* ThCr2Si2-type LaCo2Si2 (I4/mmm), partner: Cu(111), face: (0 0 1): a learned potential, on a structure that it relaxed and DFT didn't adhesion work with the copper (111) surface predicted by a machine-learned interatomic potential on its own optimized geometry, without DFT optimization 2.87 J/m2, wetting ratio with the copper (111) surface predicted by a machine-learning force field on a geometry optimised by that force field and not by DFT 0.81